Computed values

formula	space group	system	method	remark	result
Co3Si2	P-3m1	(0001) surface plane, 9.3 Å thick film	HSE06	-	density of states within about 0.2 eV of the Fermi level 0.401 states/eV per atom
Ca5Ag	P4/mmm	(110) surface plane, 5.3 Å thick film	r2SCAN+SOC	-	computed band gap 0.0 eV
CsRbNbVN4	F-43m	-	rSCAN	doubtful: it includes the strain energy of another functional's geometry	energy of mixing from CsRbV2N4 and CsRbNb2N4 in the F-43m structure 5.081 meV/atom
SC16 gallium monoarsenide	-	tin replacing gallium, site fraction 1/32	r2SCAN	-	computed gap between filled and empty levels 0.000 eV
Mn2Sn3O8	C2/m	P substituting for O (next to 3 Sn), 1 in 16	PBEsol	-	substitution energy 3.8 eV
Rb2GeClBr3	Immm	(100) surface plane, 7.8 Å thick film	PBEsol+D3(BJ)	doubtful: it includes the strain energy of another functional's geometry	surface energy 0.3 J/m²
ordered TaW0.25Mo0.75	Pmmm	neutral tantalum vacancy (next to 4 Mo and 4 W), 32 atoms per supercell, pure elements as reference	LDA	doubtful: it includes the strain energy of another functional's geometry	defect formation energy 5.6 eV
SnGe3O4	P1	-	LDA	doubtful: it includes the strain energy of another functional's geometry	energy of mixing from GeO and SnO in the Pca21 structure -10.49 meV/atom
ordered BeS0.5Te0.5	I-42d	-	DD-RSH-CAM	-	computed widest gap near the Fermi level 3.252 eV; computed gap between filled and empty levels 3.252 eV
CsPbInBrCl5	P1	-	PBEsol	-	energy of mixing from CsPbInCl6 and CsPbInBr6 in the P312 structure -0.467 meV/atom
VRuMo2O10	P4	neutral boron interstitial, 28 atoms per supercell, pure elements as reference	r2SCAN	doubtful	defect formation energy -1.4 eV
MgCdZn2Si2O8	Pm	-	PBEsol	-	bulk modulus 188 GPa
Ga6N2PAs3	P1	-	r2SCAN	-	lattice constant a 3.714 Å; lattice constant b 6.440 Å; lattice constant c 9.758 Å
Bi3Te4	R-3m	two-dimensional structure, 2-layer	HSE06+D3(BJ)	doubtful	density of states within about 0.2 eV of the Fermi level 0.373 states/eV per atom
HfNiP	Pnma	-	mBEEF	-	density of states within about 0.4 eV of the Fermi level 0.471 states/eV per atom
SrPtGa6	P4/mmm	-	r2SCAN	-	lattice constant a 4.388 Å; lattice constant c 8.073 Å
NbW3S8	Pm	-	r2SCAN+D3(BJ)	-	lattice constant a 6.347 Å; lattice constant b 3.217 Å; lattice constant c 11.10 Å
CaYIr2Ga	Imm2	(100) surface plane, 10.1 Å thick film	LDA	-	work function 3.1 eV
ordered Hg0.6Zn0.4Te	Imm2	-	HSE12s	-	computed smallest direct gap 0.774 eV
RhPd8	I4/mmm	neutral hydrogen interstitial, Rh-rich limit, 27-atom supercell	SCAN+rVV10	doubtful: it includes the strain energy of another functional's geometry	defect formation energy -0.1 eV
ordered InAs0.4Sb0.6	Cm	(010) surface plane, 6.7 Å thick film	PBEsol	-	electron affinity 4.5 eV
NaO	Cmce	(110) surface, 10.7 Å film	r2SCAN+D3(BJ)-ATM	-	electron affinity 0.9 eV
Ti2MoSb	P4/mmm	(110) surface plane, 7.2 Å thick film	optB88-vdW	doubtful: it includes the strain energy of another functional's geometry	surface energy 1.3 J/m²
CaPtGa2	-	slab model of the (010) surface, ca. 10 Å thick, outermost calcium exchanged for barium	LDA	doubtful	density of states within about 0.2 eV of the Fermi level 0.485 states/eV per atom
manganese(II) carbodiimide	R-3m	phosphorus replacing nitrogen, site fraction 1/16	optB88-vdW	-	net spin moment of the cell 0.000 μB; largest spin moment on one atom 4.449 μB
Sr2Pt3InGe4	P-4m2	neutral strontium vacancy, 30 atoms per supercell, pure elements as reference	AM05	doubtful: it includes the strain energy of another functional's geometry	defect formation energy 4.0 eV
LiCu2Si	Fm-3m	silver replacing copper, site fraction 1/16	PBEsol	-	substitution energy 0.5 eV
Zr4GaSi	I422	-	r2SCAN	-	bulk modulus 120 GPa
ZrFe6Ge6	P6/mmm	(10-11) surface plane, 11.3 Å thick film	PET-OMat-S (machine-learned potential)	not the ground state	surface energy 1.3 J/m²
L12 MnPt3	-	-	PBEsol+DMFT	-	largest lasting moment of a d shell in the paramagnet 3.901 μB; largest instantaneous moment of a d shell 4.016 μB
Mg2HfZn3	P4/mmm	(101) surface plane, 12.0 Å thick film	mBEEF	doubtful: it includes the strain energy of another functional's geometry	surface energy 1.3 J/m²
BaLaTe2	R-3m	-	PBEsol	-	elastic Debye temperature 196.2 K